First-principles data

Formula	Space group	Case	Functional	Remark	A_iso(²⁹Si) [MHz]	Axial spin-dipolar term b of the ²⁹Si A-tensor (A∥ = a_iso + 2b) [MHz]
4H-carborundum	-	substitutional Tc on the Si site, 4H polytype, charge 0, spin 1/2, on the quasi-cubic site of Si, about C1 symmetry, nucleus: Si with 4 C at 1.88 to 1.90 Å, 3.02 Å from the atom with the most spin	HSE06	the isotropic part lacks core polarization	-49.1	-3.49
diamond cubic Si	Fd-3m	Pt on Si's site next to Sb on Si's site, charge 0, spin 1/2, about Cs symmetry, nucleus: Si with 1 Pt at 2.33 Å and 3 Si at 2.33 to 2.36 Å, 2.33 Å from the atom with the most spin	r2SCAN on HSE06 geometries	the isotropic part lacks core polarization	-113	-23.7